compound	space group	system	method	remark	result	experiment
tetragonal Zr2HfIn3 intermetallic	P4/mmm, tetragonal	-	hybrid DFT (HSE06)	-	density of states within about 0.2 eV of the Fermi level 0.504 states/eV per atom	-
YTaO4	I41/amd	-	hybrid DFT (HSE06)	-	calculated band gap 6.02 eV	YTaO4 (phase not stated): optical gap = 5.0 eV (luminescence excitation spectrum)
Cs2LiInCl6	P-3m1	+1.5% uniaxial strain along [1-100]	PET-OMat-S (machine-learned potential)	-	energy relative to the unstrained cell 0.419 meV/atom; uniaxial stress, positive in tension 0.278 GPa	-
CuGaSTe	I212121	-	DFT (r2SCAN)	-	volume 22.7 Å³/atom	-
tetragonal CsNaMg2As2 (cesium sodium magnesium arsenide)	P4mm, tetragonal	-	DFT-LDA	-	elastic constant C13 14.08 GPa; elastic constant C33 28.18 GPa; elastic constant C44 5.00 GPa; Poisson's ratio (Hill average) 0.287; longitudinal speed of sound in a polycrystal 3.339 km/s; transverse speed of sound in a polycrystal 1.824 km/s	-
monoclinic GaAl6N3As4	C2/m, monoclinic	-	DFT (PBEsol)	without LO-TO splitting	top optical phonon 813 cm-1	-
rhombohedral LiIrTe2 (lithium iridium telluride)	R-3m, rhombohedral	-	DSH	-	calculated band gap 0.91 eV	-
tetragonal Ba3NiO4 (barium nickel oxide)	I4/mmm, tetragonal	on the lattice of Ba3PtO4	GW (G₀W₀@r²SCAN)	-	calculated smallest direct gap 2.737 eV	-
monoclinic CoAgTe4 (cobalt silver telluride)	P2/m, monoclinic	at 1.5 GPa	DFT (r2SCAN)	-	lattice constant a 5.194 Å; lattice constant b 3.941 Å; lattice constant c 7.299 Å; density 7.531 g/cm³; mean distance to the nearest neighbour 2.591 Å; shortest distance from Co to its first shell of neighbours 2.543 Å	-
tetragonal Pd5Al7 intermetallic	I4mm, tetragonal	-	SevenNet-l3i5 (machine-learned potential)	-	shear modulus (Hill average) 24.52 GPa; Young's modulus (Hill average) 68.96 GPa; elastic constant C11 161.8 GPa; elastic constant C12 110.9 GPa; elastic constant C13 105.9 GPa; elastic constant C33 139.9 GPa	-
wurtzite SiGe	-	-	PET-MAD-S 1.6 (machine-learned potential)	-	volume 21.4 Å³/atom	-
In2AlP2As	I-4m2	-1.6% biaxial strain in the (001) plane	DFT (PBEsol)	-	lowest optical phonon at the zone centre (negative if imaginary) 50.49 cm⁻¹; mean lattice thermal conductivity at 300 K 17.81 W/(m K); lattice thermal conductivity across the c axis at 300 K 20.31 W/(m K); mean lattice thermal conductivity at 300 K with a single isotope of each element 17.84 W/(m K)	-